DFT results

Formula & Space group & Case & Method & Remark & E_opt (vertical), hole photoionization to the valence band from charge +5 [eV] \\
\hline
HfZrO4 (HZO) & No. 7 & N incorporated on the O sublattice, O site, 2 Hf + 2 Zr neighbours at a mean 2.19 Å, net moment 0 μB at charge +5 and 1 μB at charge +4, metastable form at charge +5 & r2SCAN & it has rearranged away from the named sites; one charge is never the lowest (negative U); an unsure charge correction; one charge would lose its carrier to a band; a lower structure may be missing; the host also self-traps holes; such energies were too low in their lab check & 0.79 \\
hexagonal La2O3 & P-3m1 & C on O's site, net spin 1 μB at charge +5 and 0 μB at charge +4, in a metastable form at charge +5 & DD-r2SCAN & it has rearranged away from the named sites; one charge is never the lowest (negative U); an unsure charge correction; the host also self-traps holes; such values missed their lab check & 2.74 \\